Computed values

## Ti2AlO (space group No. 194), dilute Co impurity
DFT-r2SCAN results
remark: it replaces Al
heat of solution at saturation: 1.37 eV
change of volume: -1.9 Å³ per solute atom
solute moment: 2.0 μB

## La3V2N6 (space group No. 139), dilute Ir impurity
DFT-r2SCAN results
remark: it replaces V
heat of solution at saturation: 0.96 eV
change of volume: 1.2 Å³ per solute atom

## rock-salt MnN (space group Fm-3m), dilute O solute on N's site
DFT-r2SCAN results
heat of solution at saturation: 0.27 eV
change of volume: 2.9 Å³ per solute atom

## LaRhSn2 (space group No. 63), dilute Se impurity
DFT-r2SCAN results
remark: it replaces Sn
heat of solution at saturation: 1.67 eV
change of volume: -3.0 Å³ per solute atom

## TiW7 (space group P4/mmm), dilute Ta solute
DFT-r2SCAN results
remark: it replaces Ti
heat of solution at saturation: -0.01 eV
change of volume: 2.4 Å³ per solute atom

## D023-ZrGa3 (space group I4/mmm), dilute Sn solute
DFT-r2SCAN results
remark: it replaces Ga
heat of solution at saturation: 0.33 eV
change of volume: 7.5 Å³ per solute atom

## Mg5Pd2 (space group No. 194), dilute Cr impurity
DFT-r2SCAN results
remark: it replaces Pd
heat of solution at saturation: 0.87 eV
change of volume: 8.3 Å³ per solute atom
solute moment: 3.8 μB

## Ti2Ge3Si (space group C2221), dilute P solute
DFT-r2SCAN results
remark: it replaces Si
heat of solution at saturation: 0.59 eV
change of volume: -1.1 Å³ per solute atom